vdW-DF-cx run on CrZn6 (space group I4/mmm) finished: DOS near EF (about ±0.4 eV) = 0.445 states/eV per atom, max. atomic spin moment ms = 1.476 Bohr magnetons
DFT-HSE06 run on rock-salt ZrC (space group Fm-3m), Mn substituting for Zr, 1 in 16 finished: DOS near EF (about ±0.4 eV) = 0.105 states/eV per atom, degree of spin polarisation around EF = 2.54 %, total spin magnetic moment of the cell = 2.825 Bohr magnetons, max. atomic spin moment ms = 3.478 Bohr magnetons
DFT-HSE06 run on CaCuSn (space group Pnma), neutral interstitial calcium, 24-atom supercell finished: DOS near EF (about ±0.4 eV) = 0.359 states/eV per atom
r2SCAN+rVV10 run on Fe7Co2PtNi4 (space group P2/m), copper-on-cobalt substitution, 1 out of 4 finished: DOS near EF (about ±0.4 eV) = 0.663 states/eV per atom, degree of spin polarisation around EF = -60.30 %, total spin magnetic moment of the cell = 52.13 Bohr magnetons, max. atomic spin moment ms = 3.070 Bohr magnetons
r2SCAN+SOC run on BaSr3Pd (space group I4mm), neutral interstitial barium, 25-atom supercell finished: DOS near EF (about ±0.4 eV) = 0.829 states/eV per atom
MS-PBEl run on Cu3Au-type Ni3In finished: DOS near EF (about ±0.4 eV) = 0.679 states/eV per atom, degree of spin polarisation around EF = -47.98 %, max. atomic spin moment ms = 0.372 Bohr magnetons
DFT-PBEsol run on Ca2TaPt3Ge4 (space group C222), antimony-on-germanium substitution (site 3 of 3), 1 out of 12 finished: DOS near EF (about ±0.4 eV) = 0.431 states/eV per atom
DFT-PBEsol run on Sc2Rh5B2Ge (space group P4/mbm), tantalum-on-scandium substitution, 1 out of 8 finished: DOS near EF (about ±0.4 eV) = 0.315 states/eV per atom